Simulation summary

ωB97M-V//r2SCAN+rVV10 predicts that the reaction O-H* + Ta(NMe2)5 → O-Ta(NMe2)4* + HNMe2 (Ta(NMe2)5 = pentakis(dimethylamido)tantalum) at a full inhibitor layer of acetic acid (bound by AcOH + OH* → C2H3O2* + H2O; 0.7 per nm²) on methyl-functionalized amorphous SiO2 (model of SiOCH) with 2.8 Si-CH3/nm² and 1.4 OH/nm² (1.45 nm² periodic slab model) (remark: not checked against measurements; one patch of a glass that a learned potential made; the slab may have a lower form) has a transition-state energy (relative to the separated reactants) of 0.27 eV, an activation barrier (from the adsorbed state) of 1.01 eV, a shift of the transition-state energy by the inhibitor (inhibited less uninhibited surface, each at its best site) of 1.12 eV, a reaction energy (from the separated reactants to the adsorbed products) of -1.28 eV and a reaction energy (from the separated reactants to the separated products) of -0.92 eV.